When a surface Pt atom (bonded to 9 Pt, and to F of the adsorbate; 0.1 Å above the adsorbate-free surface's top heavy atom; one of 2 alike) beside reacted XeF2 (split into Xe (on Pt) and 2 × F (on Pt)) on pristine Pt(111) (surface coverage 0.94 nm⁻²) is calculated with r2SCAN on r2SCAN+rVV10 geometries (remark: other products may be lower), the atoms-in-molecules (AIM) charge on Pt in the ground state is 0.30 e and the Bader charge on Pt in the core-hole state, including the charge of the hole is 0.28 e.